Calculated properties

GaMo4S8 (F-43m), Se_S (3-fold site), 12.5% Se by DFT-PBEsol (remark: doubtful: the cells may differ in a second way, such as a distortion that only some of them made, so their differences needn't come from the stated change) -> density of electronic states g(E) within roughly 0.4 eV on either side of the Fermi level 0.515 states/eV per atom
C11b AlCr2 (I4/mmm), vanadium substitutional on Al, 1 in 9 by hybrid DFT (HSE06) -> density of electronic states g(E) within roughly 0.4 eV on either side of the Fermi level 0.425 states/eV per atom
Ga2La (Fd-3m) by r2SCAN+D3(BJ) -> density of electronic states g(E) within roughly 0.4 eV on either side of the Fermi level 0.474 states/eV per atom
Au3CuPd (Cm) by DFT-PBEsol -> density of electronic states g(E) within roughly 0.4 eV on either side of the Fermi level 0.337 states/eV per atom, ΔE_mix vs. I4/m PdCu4 and I4/m PdAu4 -1.007 meV per atom
SnWS4 (C2/m) by rev-vdW-DF2 -> density of electronic states g(E) within roughly 0.4 eV on either side of the Fermi level 0.390 states/eV per atom
Nb5Ta3As3P5 (Cm), neutral H_i, 32-atom cell by DFT (r2SCAN) -> density of electronic states g(E) within roughly 0.4 eV on either side of the Fermi level 0.255 states/eV per atom
AlPtTh (P31m), neutral Va_Pt (9-fold site), 54-atom cell by hybrid DFT (HSE06) -> density of electronic states g(E) within roughly 0.4 eV on either side of the Fermi level 0.393 states/eV per atom
SnIn3Au4Sb4 (Cm), neutral Va_In (next to 4 Au, 3 Sb and 3 Sn), 36-atom cell by hybrid DFT (HSE06) -> density of electronic states g(E) within roughly 0.4 eV on either side of the Fermi level 0.322 states/eV per atom
Cu2Ni3Y (P6/mmm), Co_Ni, 1 in 18 by DFT (LDA) -> density of electronic states g(E) within roughly 0.4 eV on either side of the Fermi level 0.800 states/eV per atom, spin polarization ratio near the Fermi energy -5.06 %, net spin magnetic moment per cell 0.848 μB, largest local magnetic moment (spin contribution) 0.598 μB
Mo2Ti2S5Te3 (P3m1) by r2SCAN+rVV10 -> density of electronic states g(E) within roughly 0.4 eV on either side of the Fermi level 0.403 states/eV per atom
Ca2AgCu4As3 (C222), Te substituting for As (4-fold site), 1 in 9 by DFT (r2SCAN) -> density of electronic states g(E) within roughly 0.4 eV on either side of the Fermi level 0.284 states/eV per atom
NiHf3C (Cmcm) by DFT (r2SCAN) -> density of electronic states g(E) within roughly 0.4 eV on either side of the Fermi level 0.611 states/eV per atom
Hf3TaMn4 (P4/mmm), Bi substituting for Ta, 1 in 4 by DFT-PBEsol (remark: doubtful: two programs disagree under PBEsol) -> density of electronic states g(E) within roughly 0.4 eV on either side of the Fermi level 1.072 states/eV per atom, net spin magnetic moment per cell 8.954 μB
W3Ti2C2N3 (P3m1), S_C (next to 6 W), 1 in 8 by DFT-PBEsol -> density of electronic states g(E) within roughly 0.4 eV on either side of the Fermi level 0.449 states/eV per atom, net spin magnetic moment per cell 0.000 μB, largest local magnetic moment (spin contribution) 0.000 μB
CrB-type nickel monoboride, neutral Va_B, 24-atom cell by DFT-PBEsol -> density of electronic states g(E) within roughly 0.4 eV on either side of the Fermi level 0.350 states/eV per atom
ZnAgPd2 (Fm-3m), neutral Pd_Ag, 32-atom cell by LDA (VWN) -> density of electronic states g(E) within roughly 0.4 eV on either side of the Fermi level 0.262 states/eV per atom
CaRh2Ge2 (I4/mmm) by vdW-DF2 -> density of electronic states g(E) within roughly 0.4 eV on either side of the Fermi level 0.435 states/eV per atom
Zn3Ti3N (Fd-3m), P_N, 1 in 4 by hybrid DFT (HSE06) -> density of electronic states g(E) within roughly 0.4 eV on either side of the Fermi level 0.508 states/eV per atom
Y4Se3S (Pm-3m), Bi substituting for Y (next to 6 Se), 1 in 16 by MS1 (remark: doubtful: the average over energy may be far from the value at the Fermi level itself, and can even change the other way) -> density of electronic states g(E) within roughly 0.4 eV on either side of the Fermi level 0.463 states/eV per atom
Bi2Zr4Sb (I-42d), Sn_Sb, 1 in 4 by DFT (r2SCAN) -> density of electronic states g(E) within roughly 0.4 eV on either side of the Fermi level 0.703 states/eV per atom
CuAuBa2 (Amm2), neutral Va_Ba (6-fold site), 24-atom cell by rev-vdW-DF2 -> density of electronic states g(E) within roughly 0.4 eV on either side of the Fermi level 0.662 states/eV per atom
Pd4Pt2La2B (I4/mmm), Zn_Pt, 1 in 8 by TASK -> density of electronic states g(E) within roughly 0.4 eV on either side of the Fermi level 0.309 states/eV per atom
Al5Ag3 (P1), neutral Va_Al (site 5 of 5), 32-atom cell by r2SCAN-L -> density of electronic states g(E) within roughly 0.4 eV on either side of the Fermi level 0.336 states/eV per atom
CdSn4Te5 (I4/mmm) by r2SCAN+SOC -> density of electronic states g(E) within roughly 0.4 eV on either side of the Fermi level 0.124 states/eV per atom
Sn4CuAg3La2 (P-4m2), neutral Va_Sn (site 1 of 3), 30-atom cell by hybrid DFT (HSE06) -> density of electronic states g(E) within roughly 0.4 eV on either side of the Fermi level 0.349 states/eV per atom
Zn4Sr2GeSi3 (P-4m2), neutral Si_Zn (site 3 of 3), 30-atom cell by DFT-PBEsol -> density of electronic states g(E) within roughly 0.4 eV on either side of the Fermi level 0.217 states/eV per atom
CuY3Mg3Ge2 (P-62m), neutral H_i, 27-atom cell by hybrid DFT (HSE06) -> density of electronic states g(E) within roughly 0.4 eV on either side of the Fermi level 0.311 states/eV per atom
AlZn7 (Fm-3m), Ge_Al, 1 in 4 by EV93 -> density of electronic states g(E) within roughly 0.4 eV on either side of the Fermi level 0.303 states/eV per atom
SnTe (stannous telluride) (Fmmm) by hybrid DFT (HSE06) -> density of electronic states g(E) within roughly 0.4 eV on either side of the Fermi level 0.183 states/eV per atom
Hf3V2Ge3 (P63/mcm), Ta substituting for Hf, 1 in 12 by BLYP -> density of electronic states g(E) within roughly 0.4 eV on either side of the Fermi level 0.649 states/eV per atom
AuPt3As8 (R-3), neutral Va_As (next to 1 As, 1 Au and 2 Pt), 24-atom cell by SCAN -> density of electronic states g(E) within roughly 0.4 eV on either side of the Fermi level 0.259 states/eV per atom
phi-Al10Mn3, Fe_Mn, 1 in 6 by hybrid DFT (HSE06) -> density of electronic states g(E) within roughly 0.4 eV on either side of the Fermi level 0.292 states/eV per atom, spin polarization ratio near the Fermi energy -8.16 %, net spin magnetic moment per cell 12.92 μB, largest local magnetic moment (spin contribution) 2.966 μB